First-principles data

| compound | space group | theory | result | measured |
|---|---|---|---|---|
| Sr2HfSnO6 | R-3 | DD-r2SCANH with spin-orbit coupling | calculated E_gap 7.22 eV | - |
| alpha-hafnium nitride iodide | - | r2SCAN meta-GGA | conduction-band density of states effective mass 1.23 m0; lightest principal electron mass 0.29 m0; vertical energy gap from the conduction band edge to the next band up 1.68 eV; hole DOS mass 0.67 m0; smallest principal effective mass of holes 0.18 m0; hole effective mass in the heaviest direction 1.72 m0 | - |
| gamma-sodium fluoroberyllate | - | Boltzmann equation in r2SCAN | wave-like tunneling fraction of the lattice thermal conductivity at 300 K from the Boltzmann transport equation with r2SCAN 20 %; Tr(κL)/3 at 300 K from DFT (r2SCAN) and the Boltzmann transport equation 2.56 W/m·K; κL,max/κL,min (r2SCAN, 300 K) 1.7; lowest directional κL at 300 K (r2SCAN) 1.84 W/m·K; mean relative phonon linewidth at 300 K (r2SCAN) 4.2 % | - |
| double perovskite Cs2AgAsCl6 | - | HSE06 hybrid DFT | ΔEf -1.29 eV per atom | - |
| octalithium plumbate | R-3 | r2SCAN meta-GGA | density 4.33 g/cm^3; formation energy with respect to competing phases -7 meV/atom; E_coh 4.01 eV per atom | - |
| Cu8P | I4/mmm | r2SCAN meta-GGA | ΔEf 0.01 eV per atom | - |
| bismuth telluride bromide | P3m1 | vdW-DF3-opt2 | density 6.66 g/cm^3; formation energy with respect to competing phases -41 meV/atom | density 6.65 g/cm³ (experimental density) |
| UZr2C3 | Immm | r2SCAN meta-GGA | ρ(300 K) for 8 nm × 8 nm wire from r2SCAN 19.3 μΩ cm | - |
| RhOF | F-43m | GW (G₀W₀@r2SCAN) | calculated E_gap 3.26 eV | - |
| O3-type sodium cobalt oxide | - | r2SCAN+U | density 5.09 g/cm^3; formation energy with respect to competing phases -78 meV/atom | - |
| CsZrBrCl6 | P-1 | r2SCAN meta-GGA | density 2.80 g/cm^3; formation energy with respect to competing phases 54 meV/atom; E_coh 3.44 eV per atom | - |
| W2Re2Al11 | P-1 | r2SCAN meta-GGA | density 7.46 g/cm^3; E_coh 4.92 eV per atom; DOS at EF 0.343 per eV per atom | - |